Simulation summary

Q: What does r²SCAN give for CdCuAg4 [C2/m]?
A: The average distance from the Cd site to its 12 nearest neighbors is 2.877 angstrom.